Computed values

When a free-standing Hf0.5Zr0.5O2 slab (parent phase: tetragonal P42/nmc, orientation: (100), cation layers: 8) (orientation given in the axes of a 3.6 × 3.6 × 5.2 Å cell, Hf planes alternating with Zr planes, both faces clean) is calculated with r²SCAN+rVV10 (remark: not checked against measurements; the film left that phase as it relaxed, and what it became depends on the search), the average cation Bader charge in cation layer 1 from the surface (averaged over both surfaces) is 2.61 e, the average cation Bader charge in cation layer 2 from the surface (averaged over both surfaces) is 2.64 e, the average cation Bader charge in cation layer 3 from the surface (averaged over both surfaces) is 2.65 e and the average cation Bader charge in cation layer 4 from the surface (averaged over both surfaces) is 2.66 e.
When a free-standing (100) film of 6 cation layers cut from monoclinic (P21/c) HfO2 (bare) is calculated with r²SCAN+rVV10 (remark: not checked against measurements), the average cation Bader charge in cation layer 1 from the surface (averaged over both surfaces) is 2.57 e, the average cation Bader charge in cation layer 2 from the surface (averaged over both surfaces) is 2.64 e and the average cation Bader charge in cation layer 3 from the surface (averaged over both surfaces) is 2.65 e.
We ran r²SCAN+rVV10 on a free-standing ZrO2 slab (parent phase: tetragonal P42/nmc, orientation: (101), cation layers: 5) (3.6 × 3.6 × 5.2 Å cell setting, each surface with 1 × (2 N in place of 3 O) per 45 Å² cell) (remark: not checked against measurements; it may have no barrier to the lower form; only metastable) and found that its avg. cation Bader charge, cation layer no. 1 from higher-vacuum-level surface is 2.57 e, its avg. cation Bader charge, cation layer no. 2 from higher-vacuum-level surface is 2.65 e, its avg. cation Bader charge, cation layer no. 3 from higher-vacuum-level surface is 2.68 e, its avg. cation Bader charge, cation layer no. 4 from higher-vacuum-level surface is 2.63 e and its avg. cation Bader charge, cation layer no. 5 from higher-vacuum-level surface is 2.59 e.
We ran r²SCAN+rVV10 on a free-standing (10-10) film of 6 cation layers cut from wurtzite (P63mc) GaN (2×1 cell, with 3 H2O taken up on each face per 33 Å² cell) (remark: not checked against measurements) and found that its average cation Bader charge in cation layer 1 from the surface (averaged over both surfaces) is 1.72 e, its average cation Bader charge in cation layer 2 from the surface (averaged over both surfaces) is 1.62 e and its average cation Bader charge in cation layer 3 from the surface (averaged over both surfaces) is 1.62 e.
We ran r²SCAN+rVV10 on a free-standing (100) film of 2 cation layers cut from body-centred tetragonal (P42/mnm) ZnO (indexed on a 5.5 × 5.5 × 3.3 Å cell, bare) (remark: not checked against measurements) and found that its average cation Bader charge in cation layer 1 from the surface (averaged over both surfaces) is 1.26 e.
When a free-standing (001) film of 6 cation layers cut from θ (C2/m) Al2O3 (indexed on a 11.8 × 2.9 × 5.6 Å cell, in-plane lattice relaxed, with areas as cut, bare) is calculated with r²SCAN+rVV10 (remark: not checked against measurements; the film left that phase as it relaxed, and what it became depends on the search), the average cation Bader charge in cation layer 1 from the surface (averaged over both surfaces) is 2.48 e, the average cation Bader charge in cation layer 2 from the surface (averaged over both surfaces) is 2.52 e and the average cation Bader charge in cation layer 3 from the surface (averaged over both surfaces) is 2.51 e.
We ran r²SCAN+rVV10 on a free-standing (01-11) film of 6 cation layers cut from hexagonal (P-3m1) La2O3 (indexed on a 3.9 × 3.9 × 6.1 Å cell, 2×1 cell, with 3 × (O replaced by NH) on each face per 55 Å² cell) (remark: not checked against measurements) and found that its average cation Bader charge in cation layer 1 from the surface (averaged over both surfaces) is 2.02 e, its average cation Bader charge in cation layer 2 from the surface (averaged over both surfaces) is 2.08 e and its average cation Bader charge in cation layer 3 from the surface (averaged over both surfaces) is 2.08 e.
We ran r²SCAN+rVV10 on a free-standing β-Ga2O3 (001) slab (C2/m phase) with 6 cation layers (indexed on a 12.2 × 3.0 × 5.8 Å cell, 2×1 cell, with 2 × (O replaced by 2 F) on each face per 37 Å² cell) (remark: not checked against measurements) and found that its average cation Bader charge in cation layer 1 from the surface (averaged over both surfaces) is 2.01 e, its average cation Bader charge in cation layer 2 from the surface (averaged over both surfaces) is 1.95 e and its average cation Bader charge in cation layer 3 from the surface (averaged over both surfaces) is 1.95 e.
We ran r²SCAN+rVV10 on an unsupported orthorhombic SnO2(001) film (α-PbO2 type, Pbcn, 4 cation layers) (bare slab, Miller indices for a 4.7 × 5.7 × 5.2 Å cell) (remark: not checked against measurements; it may have no barrier to the lower form; only metastable) and found that its avg. cation Bader charge, cation layer no. 1 from higher-vacuum-level surface is 2.47 e, its avg. cation Bader charge, cation layer no. 2 from higher-vacuum-level surface is 2.59 e, its avg. cation Bader charge, cation layer no. 3 from higher-vacuum-level surface is 2.59 e and its avg. cation Bader charge, cation layer no. 4 from higher-vacuum-level surface is 2.47 e.
When a free-standing (210) film of 9 cation layers cut from rock salt (Fm-3m) MgO (bare) is calculated with r²SCAN+rVV10 (remark: not checked against measurements), the average cation Bader charge in cation layer 1 from the surface (averaged over both surfaces) is 1.67 e, the average cation Bader charge in cation layer 2 from the surface (averaged over both surfaces) is 1.66 e, the average cation Bader charge in cation layer 3 from the surface (averaged over both surfaces) is 1.67 e, the average cation Bader charge in cation layer 4 from the surface (averaged over both surfaces) is 1.67 e and the average cation Bader charge in cation layer 5 from the surface (averaged over both surfaces) is 1.67 e.
When the 6-cation-layer brookite TiO2(100) slab in vacuum (planes indexed using lattice constants 9.2, 5.4, 5.1 Å, after adsorption of 1 NH3 on each face of the 28 Å² cell) is calculated with r²SCAN+rVV10 (remark: not checked against measurements), the average cation Bader charge in cation layer 1 from the surface (averaged over both surfaces) is 2.27 e, the average cation Bader charge in cation layer 2 from the surface (averaged over both surfaces) is 2.35 e and the average cation Bader charge in cation layer 3 from the surface (averaged over both surfaces) is 2.35 e.